* monoclinic CsGa2LiSe2Te2 in C2/m, temperature: 700, phases: crystal: r²SCAN+rVV10 volume of the crystal at 700 K from ab initio molecular dynamics 33.16 Å3/atom